DFT results

Ca1 F6 Mn1 (space group R-3), +0.5% biaxial strain parallel to (0001)
functional: hybrid DFT (HSE06)
largest atomic spin magnetic moment: 2.645 μ_B

VF2Cl2 (space group P2/c), at 4.5 GPa
functional: HSE06+D3(BJ)
largest atomic spin magnetic moment: 1.024 μ_B

MnTe (manganese telluride) (space group Cmc21), +1.2% biaxial strain parallel to (100)
functional: DFT (LDA)
largest atomic spin magnetic moment: 4.488 μ_B
experimental value: unstrained MnTe (NiAs type, P63/mmc): ordered moment 5 μB (for Mn)

MgVO3 (space group Cmcm), -0.8% biaxial strain in the (100) plane
functional: DFT (r2SCAN)
largest atomic spin magnetic moment: 0.786 μ_B
energy difference ΔE with respect to the unstrained lattice: 1.560 meV/atom
average in-plane stress (tensile positive): -2.273 GPa